Calculated properties

Crystal	Symmetry	Method	K0 [GPa]
BeCdSi2P4	I-4, tetragonal	r2SCAN+rVV10	92
Y2Ir3Si5	Ibam, orthorhombic	r2SCAN	176